DFT results

| Compound | Space group | System | Method | Remark | Result |
|---|---|---|---|---|---|
| Ti5Si3 | P63/mcm, hexagonal | Cd_{Ti} center (15-fold site), 1 in 20 | r²SCAN | - | density of states within about 0.4 eV of the Fermi level 0.637 states/eV per atom |
| AgCu2Al | P4mm, tetragonal | V_{Cu} (q = 0) center (8-fold site), 32-atom cell | r2SCAN+SOC | - | density of states within about 0.4 eV of the Fermi level 0.272 states/eV per atom |
| Ti3S5Te | P3m1, trigonal | P_{Te} center, 1 in 4 | rVV10 | - | density of states within about 0.4 eV of the Fermi level 0.354 states/eV per atom |
| HfTi2Si2 | P4/mbm, tetragonal | - | HLE17 | - | density of states within about 0.4 eV of the Fermi level 0.787 states/eV per atom |
| ScZrRuFe | F-43m, cubic | - | PBEsol | doubtful | density of states within about 0.4 eV of the Fermi level 0.978 states/eV per atom |
| CaZnF5 | C2/c | - | N12 | - | density of states within about 0.4 eV of the Fermi level 1.040 states/eV per atom |
| Zr6RhAs2 | P31m | neutral Zr vacancy (13-fold site), 27-atom cell | AM05 | - | density of states within about 0.4 eV of the Fermi level 0.875 states/eV per atom |
| Mg2Fe3P | R-3m, rhombohedral | - | HSE06 | not the ground state; doubtful: the run may have ended in a false, metastable or unconverged electronic or spin state | density of states within about 0.4 eV of the Fermi level 0.453 states/eV per atom; spin polarisation near the Fermi level -41.67 % |
| SrCa2ZnN | Pmmm, orthorhombic | - | PBEsol | - | density of states within about 0.4 eV of the Fermi level 0.703 states/eV per atom |
| β-MoGe2 | I4/mmm, tetragonal | Zn_{Ge} center, 1 in 18 | OFR2 | doubtful: the average over energy may be far from the value at the Fermi level itself, and can even change the other way | density of states within about 0.4 eV of the Fermi level 0.316 states/eV per atom |
| Sn3Si11C2 | P3m1 | - | LDA | - | density of states within about 0.4 eV of the Fermi level 0.140 states/eV per atom |
| Cs2KCdF6 | C2/m, monoclinic | V_{Cs} (q = 0) center, 30-atom cell | LDA | - | density of states within about 0.4 eV of the Fermi level 0.682 states/eV per atom |
| Ag5Cu2 | R-3m | - | r²SCAN | - | density of states within about 0.4 eV of the Fermi level 0.261 states/eV per atom |
| Ti3Rh2In3 | P-62m, hexagonal | B_{i} (q = 0) center, 24-atom cell | HISS | - | density of states within about 0.4 eV of the Fermi level 0.406 states/eV per atom |
| Y6RhIn2 | P-62m | neutral Xe interstitial, 27-atom cell | r²SCAN | - | density of states within about 0.4 eV of the Fermi level 0.975 states/eV per atom |
| Hf4C3O | Cmmm, orthorhombic | - | HSE06 | - | density of states within about 0.4 eV of the Fermi level 0.186 states/eV per atom |
| HfNb2TiO8 | Pm | neutral Nb vacancy (site 2 of 2), 24-atom cell | HSEsol | - | density of states within about 0.4 eV of the Fermi level 0.361 states/eV per atom |
| Ti2AgAl3 | P3m1, trigonal | Ti_{Ag} (q = 0) center, 24-atom cell | HSE06 | - | density of states within about 0.4 eV of the Fermi level 0.514 states/eV per atom |
| Nb4InSiC2 | P-6m2 | neutral In vacancy, 32-atom cell | HISS | - | density of states within about 0.4 eV of the Fermi level 0.341 states/eV per atom |
| Co2AlSi2 | P-3m1 | Mn substituting for Co, 1 in 12 | HSE06 | - | density of states within about 0.4 eV of the Fermi level 0.295 states/eV per atom |
| Ti4CO5 | P-1, triclinic | - | HSE06 | - | density of states within about 0.4 eV of the Fermi level 0.261 states/eV per atom |
| W2MoReS8 | Imm2 | - | r²SCAN | - | density of states within about 0.4 eV of the Fermi level 0.232 states/eV per atom |
| UWB4 | Cmmm, orthorhombic | O_{i} (q = 0) center, 24-atom cell | r²SCAN | - | density of states within about 0.4 eV of the Fermi level 0.506 states/eV per atom; spin polarisation near the Fermi level 29.09 %; largest spin moment on one atom 1.704 μB |
| MgLa2Al | P4/mmm, tetragonal | Mg_{Al} (q = 0) center, 32-atom cell | r2SCAN+SOC | - | density of states within about 0.4 eV of the Fermi level 0.786 states/eV per atom |